When ZnSO4 (space group Pnma) (-1.6% uniaxial strain along [010]) is calculated with GGA-PBEsol (remark: doubtful: the cell may not be fully relaxed), the computed bandgap energy is 4.04 eV.

When tetragonal Se₂Si (space group I4̄2d) is calculated with GGA-PBE (remark: doubtful), the CBM effective mass is 0.56 m₀.

We ran EAM (force field) on tetragonal CoFe₃ (space group P4/mmm) (-1.5% biaxial strain in the (001) plane) and found that its strain-induced change in total energy is 2.747 meV per atom and its average in-plane stress (tensile positive) is -2.483 GPa.

We ran GGA-PBEsol on monoclinic AlInN₆Sc₄ (space group Cm) (+5.4% shear strain between [100] and [010]) and found that its avg. NN distance rNN is 2.131 Å, its shortest bond length from In to its first coordination sphere is 2.189 Å and its maximum first-shell bond length around indium is 2.379 Å.

When LaAuAl3 (space group I4mm) (at 6 GPa) is calculated with BLYP, the DOS near EF (about ±0.2 eV) is 0.272 states/eV per atom.

When cubic CoNiV₆ (space group Pm3̄) is calculated with GGA-PBEsol, the a-axis lattice constant is 4.600 Å, the crystal density is 7.221 g/cm³, the avg. NN distance rNN is 2.360 Å, the shortest bond length from Ni to its first coordination sphere is 2.574 Å and the maximum first-shell bond length around nickel is 2.574 Å.

We ran AM05 on Ge2CO6 (space group C222) and found that its ΔEf is -1.22 eV per atom.

When CsRbFCl (space group P4mm) (+1.5% uniaxial strain along [110]) is calculated with GW (G₀W₀@PBE), the computed minimum direct band gap is 7.632 eV.

We ran GGA-PBEsol on CaAg4PSb (space group R3m) (on the lattice of SrAg4PSb) and found that its avg. NN distance rNN is 2.741 Å and its mean distance d_avg of the 14 nearest atoms from the Ca site is 3.410 Å.

We ran PET-OMAD-S (machine-learned potential) on trigonal AlHSnSr (space group P3m1) and found that its lowest zone-centre optic mode frequency (negative when imaginary) is 109.5 cm-1.

We ran DFT-LDA on Zn2PI (space group P3m1) and found that its ΔEf is -0.31 eV per atom.

We ran GGA-PBEsol on tetragonal HfN₂Ti (space group P4/mmm) (on the lattice of HfZrN2) and found that its compression modulus is 182 GPa.

When CsCl-type MnNi is calculated with GGA-PBEsol, the a-axis lattice constant is 2.868 Å, the crystal density is 7.998 g/cm³, the avg. NN distance rNN is 2.484 Å, the shortest bond length from Ni to its first coordination sphere is 2.484 Å and the maximum first-shell bond length around nickel is 2.484 Å. In the lab, it shows a = 2.97 Å (β, cubic, powder, precipitate isolated from aged Fe-Ni-Mn martensite, X-ray diffraction).

We ran r²SCAN on Zr2NbHfSi4 (space group Pm) and found that its DOS near EF (about ±0.2 eV) is 0.383 states/eV per atom.

We ran r²SCAN on tetragonal Cu₂GaInS₄ (space group I4̄) and found that its computed minimum direct band gap is 0.628 eV.

When HfSnO4 (space group Pmn21) (at 20 GPa) is calculated with GGA-PBE, the V/N is 11.5 Å³/atom.